Calculated properties

Formula & Space group & Functional & Result \\
\hline
MgCd$_3$O$_4$ & P3m1 & GW (G₀W₀@PBE) & computed smallest direct gap 0.614 eV \\
MnCo3Ni & R3m & PET-OMat-S (machine-learned potential) & volume 10.8 Å³/atom \\